compound  system  functional  bond length averaged over the stretching bonds [Å]
hydroxylated α-cristobalite SiO$_{2}$(101) (single silanols, 4.9 OH/nm²)  band of the O-H stretch of hydrogen-bonded OH bonded to Hf and Si (one mode per cell) at the reacting site before the step O-HfCl3* + NH3 → O-HfCl2(NH2)* + HCl (earlier: HfCl4 binds at O-H and loses Cl as HCl), simulation cell of 1.6 nm²  rev-vdW-DF2  0.990
Si(110) slab with H atoms on the remaining surface sites  band of the antisymmetric Si-H stretch of SiH3 bonded to Si (one mode per cell) at the reacting site before the step SiH3* → SiH* + H2(g) (at two bonded surface atoms (Si-SiH3 and Si-H)), simulation cell of 1.3 nm²  rev-vdW-DF2  1.499